First-principles data

HSE06 predicts that CsSrF3 in R3c (constrained to the CsBaF3 lattice) has a calculated Eg^dir of 7.688 eV.
M06-SX gives Al2O3 in R3m ((10-10) biaxial strain, ε = -1.2%) a calculated Eg^dir of 6.721 eV. Experimentally, unstrained Al2O3 (α, R-3c) has a band gap of 8.8 eV (direct).
HSE06 predicts that MgV2O5 in Cmcm has a magnetization M of 0.25 Bohr magnetons per atom.
r2SCAN predicts that CdSnSiO5 in C2/c (at 8 GPa) has a lowest zone-centre optic mode frequency (negative when imaginary) of 21.38 cm^-1.